DFT-r2SCAN predicts that Ti2CoPt9 (P4/mmm) has a quadrupole coupling size (Co) of 28.7 MHz and a highest NQR line (Co) of 5.73 MHz.

DFT-r2SCAN predicts that Sc2FePt9 (P4/mmm) has an electrons per atom (filled shells, Sc 3d) of 1.8, a band centre from the Fermi level (filled shells, Sc 3d) of -3.16 eV, an electrons per atom (filled shells, Fe 3d) of 6.3, a band centre from the Fermi level (filled shells, Fe 3d) of -4.24 eV, an electrons per atom (filled shells, Pt 5d) of 9.0 and a band centre from the Fermi level (filled shells, Pt 5d) of -3.48 eV.

DFT-r2SCAN gives NdNi2Sb2 (P4/nmm) a states at the Fermi level per eV per atom of its element (Nd 5d) of 0.44, a states at the Fermi level per eV per atom of its element (Ni 3d) of 0.46, a states at the Fermi level per eV per atom of its element (Sb 5s) of 0.032 and a states at the Fermi level per eV per atom of its element (Sb 5p) of 0.24.

r2SCAN+rVV10 gives C24H18Cl4Mn2N12 (P-1) a bulk modulus of 15 GPa.

DFT-r2SCAN gives CaRuPd2Ga4 (R-3m) an interband ε2 (0.5 eV) of 34, an interband ε2 (0.75 eV) of 29, an interband ε2 (1 eV) of 21, an interband ε2 (1.25 eV) of 21, an interband ε2 (1.5 eV) of 20 and an interband ε2 (2 eV) of 18.

r2SCAN+rVV10 predicts that C24H34CoN2O10 (P-1) has an elastic constant (C44) of 12.6 GPa, an elastic constant (C55) of 13.7 GPa, an elastic constant (C66) of 11.3 GPa, an elastic constant (C14) of 7.2 GPa, an elastic constant (C15) of 6.8 GPa and an elastic constant (C16) of 1.4 GPa.

r2SCAN+rVV10 gives C4H5AgN2 (P2_1/c) an electron mass (along a) of 1.6 m_e, an electron mass (normal to the ab plane) of 1.9 m_e and an electron mass (along b) of 2.8 m_e.

DFT-r2SCAN gives TlBa2Ca3Cu4O11 (Pmm2) an electrons per atom (filled shells, Tl 6s) of 0.9, a band centre from the Fermi level (filled shells, Tl 6s) of -5.07 eV, an electrons per atom (filled shells, Tl 6p) of 0.8, a band centre from the Fermi level (filled shells, Tl 6p) of -2.32 eV, an electrons per atom (filled shells, Ba 5p) of 5.9 and a band centre from the Fermi level (filled shells, Ba 5p) of -10.56 eV.

DFT-r2SCAN predicts that SrInIrO6 (P-31c) has a nearest neighbours (Ir–O) of 1.90 Å, a nearest neighbours (In–O) of 2.16 Å and a nearest neighbours (Sr–O) of 2.53 Å.

DFT-r2SCAN predicts that Sc7Ni2Te2 (Imm2) has an elastic constant (C11) of 128 GPa, an elastic constant (C12) of 55.7 GPa, an elastic constant (C13) of 55.4 GPa, an elastic constant (C22) of 134 GPa, an elastic constant (C23) of 53.8 GPa and an elastic constant (C33) of 108 GPa.

DFT-r2SCAN gives HfNi2As (P6_3/mmc) a resistivity times mean free path along worst axis of 19.1 ×10⁻¹⁶ Ω m².

DFT-r2SCAN gives AuNp(PO4)2 (P-1) a sizes of spin moments (with spin-orbit coupling, Np) of 1.74 μB and a net spin moment (with spin-orbit coupling) of 1.88 μB per formula unit.